First-principles data

According to MS2, TiTaNbCo9 (space group P4mm) has an electronic DOS in a window of about ±0.4 eV centered on the Fermi energy of 0.625 states/eV per atom.
According to PBEsol, cubic spinel V2AlO4 has an electronic DOS in a window of about ±0.4 eV centered on the Fermi energy of 0.592 states/eV per atom.
According to r2SCAN, Ca2Ni6P5 (space group I4/mmm) has an electronic DOS in a window of about ±0.4 eV centered on the Fermi energy of 0.535 states/eV per atom.
According to LDA, Zr2Ti4NbN7 (space group R-3m) (+1.5% biaxial strain in the (0001) plane, other dimensions held) has an electronic DOS in a window of about ±0.4 eV centered on the Fermi energy of 0.417 states/eV per atom.
According to r2SCAN, Hg-1223 (HgBa2Ca2Cu3O8) (remark: doubtful) has an electronic DOS in a window of about ±0.4 eV centered on the Fermi energy of 0.146 states/eV per atom.
At the PBEsol level, Ti3Mo3C2N4 (space group P-3m1) shows an electronic DOS in a window of about ±0.4 eV centered on the Fermi energy of 0.459 states/eV per atom, a Hill-averaged shear modulus G_H of 160.5 GPa, an E_Hill of 410.8 GPa, an elastic stiffness coefficient c11 of 496.5 GPa, an elastic stiffness coefficient c12 of 175.0 GPa and an elastic stiffness coefficient c13 of 203.2 GPa.
At the PBE level, ZrNb4VN6 (space group P3m1) (4 GPa) shows an electronic DOS in a window of about ±0.4 eV centered on the Fermi energy of 0.524 states/eV per atom.
At the PBE level, ordered Zr0.5Ti4.5Ge3 (space group Amm2) (biaxially strained by +1.6% in the (010) plane, cell otherwise fixed) shows an electronic DOS in a window of about ±0.4 eV centered on the Fermi energy of 0.794 states/eV per atom, a total energy per atom referenced to zero strain of 7.655 meV/atom and an avg. in-plane stress (+ = tension) of 4.378 GPa.
At the PBEsol level, Mn3PtN (space group P-4m2) (-1.2% biaxial strain in the (001) plane) shows an electronic DOS in a window of about ±0.4 eV centered on the Fermi energy of 0.842 states/eV per atom, a maximum atom-resolved spin moment of 2.699 μB, a total energy per atom referenced to zero strain of 3.798 meV/atom and an avg. in-plane stress (+ = tension) of -4.554 GPa.
At the PW91 level, Nb6WC2N5 (space group P3m1) ((0001) plane strained biaxially by +0.5%) shows an electronic DOS in a window of about ±0.4 eV centered on the Fermi energy of 0.295 states/eV per atom.
According to PBEsol, HfV3O8 (space group Cm) has an electronic DOS in a window of about ±0.4 eV centered on the Fermi energy of 0.407 states/eV per atom, a spin polarization near E_F of 89.03 % and a maximum atom-resolved spin moment of 1.151 μB.
At the r2SCAN level, hexagonal Mg2Ni (space group P6222) (-2.4% biaxial strain in the (10-10) plane) shows an electronic DOS in a window of about ±0.4 eV centered on the Fermi energy of 0.444 states/eV per atom.
At the revTPSS level, InSb (space group Immm) shows an electronic DOS in a window of about ±0.4 eV centered on the Fermi energy of 0.391 states/eV per atom and an energy relative to wurtzite of -1.53 meV/atom.
According to GFN1-xTB (tight binding), AlB3As4 (space group Imm2) has an electronic DOS in a window of about ±0.4 eV centered on the Fermi energy of 0.154 states/eV per atom.
According to PBE, Zr3WGe3Si5 (space group P2) has an electronic DOS in a window of about ±0.4 eV centered on the Fermi energy of 0.288 states/eV per atom.
At the PBE level, Ta3CrO8 (space group Immm) (cell parameters taken from V3CrO8) shows an electronic DOS in a window of about ±0.4 eV centered on the Fermi energy of 0.253 states/eV per atom, a spin polarization near E_F of -47.68 % and a maximum atom-resolved spin moment of 2.380 μB.
At the rev-vdW-DF2 level, WV3SeTe7 (space group Pm) ((001) plane strained biaxially by -0.5%) shows an electronic DOS in a window of about ±0.4 eV centered on the Fermi energy of 0.648 states/eV per atom, a total energy per atom referenced to zero strain of 0.485 meV/atom and an avg. in-plane stress (+ = tension) of -0.662 GPa.
According to PBE, YCo4Al8 (space group I4/mmm) (remark: doubtful) has an electronic DOS in a window of about ±0.4 eV centered on the Fermi energy of 0.676 states/eV per atom.
According to PBE+D3(BJ), TaMoS4 (space group C2/m) ([010] axis strained uniaxially by +1.5%) (remark: doubtful) has an electronic DOS in a window of about ±0.4 eV centered on the Fermi energy of 0.425 states/eV per atom.
At the PBEsol level, Li4Fe4As3Bi (space group P4mm) ([001] axis strained uniaxially by -1.6%) shows an electronic DOS in a window of about ±0.4 eV centered on the Fermi energy of 0.665 states/eV per atom.
According to rSCAN, Ru3AuAlB7 (space group Pm) has an electronic DOS in a window of about ±0.4 eV centered on the Fermi energy of 0.254 states/eV per atom.
At the LDA level, Hf2CN (space group Pm) shows an electronic DOS in a window of about ±0.4 eV centered on the Fermi energy of 0.224 states/eV per atom.
At the GFN1-xTB (tight binding) level, NbTi3O8 (space group C2/m) (biaxially strained by -3% in the (001) plane, cell otherwise fixed) shows an electronic DOS in a window of about ±0.4 eV centered on the Fermi energy of 0.379 states/eV per atom, a total energy per atom referenced to zero strain of 18.45 meV/atom and an avg. in-plane stress (+ = tension) of -11.05 GPa.
According to PBEsol, Ti2HfO5 (space group Cm) ((001) plane strained biaxially by +1.2%) has an electronic DOS in a window of about ±0.4 eV centered on the Fermi energy of 0.376 states/eV per atom, a total energy per atom referenced to zero strain of 3.720 meV/atom and an avg. in-plane stress (+ = tension) of 4.171 GPa.
At the WC level, InAg3O2 (space group Pmma) shows an electronic DOS in a window of about ±0.4 eV centered on the Fermi energy of 0.188 states/eV per atom.
At the PBEsol level, Ni5Ge3 (space group C2/c) ((100) plane strained biaxially by -2%) shows an electronic DOS in a window of about ±0.4 eV centered on the Fermi energy of 0.517 states/eV per atom, a total energy per atom referenced to zero strain of 9.038 meV/atom and an avg. in-plane stress (+ = tension) of -5.974 GPa.
At the PBEsol level, Mg3Si2GeSb6 (space group P31m) shows an electronic DOS in a window of about ±0.4 eV centered on the Fermi energy of 0.430 states/eV per atom.
According to GFN1-xTB (tight binding), NbSi5C3Ge3 (space group P3m1) has an electronic DOS in a window of about ±0.4 eV centered on the Fermi energy of 0.537 states/eV per atom.
According to r2SCAN, PdCu7In4 (space group P-3m1) has an electronic DOS in a window of about ±0.4 eV centered on the Fermi energy of 0.218 states/eV per atom.
According to SCAN, CoAg (space group Amm2) has an electronic DOS in a window of about ±0.4 eV centered on the Fermi energy of 0.590 states/eV per atom, a spin polarization near E_F of -52.98 % and a maximum atom-resolved spin moment of 1.987 μB.
At the r2SCAN level, Ba2LaCu2BiO7 (space group Pmm2) (remark: doubtful) shows an electronic DOS in a window of about ±0.4 eV centered on the Fermi energy of 0.164 states/eV per atom.
According to PBEsol, Sc3Co2Si3 (space group Cmcm) (at 10 GPa) has an electronic DOS in a window of about ±0.4 eV centered on the Fermi energy of 0.643 states/eV per atom.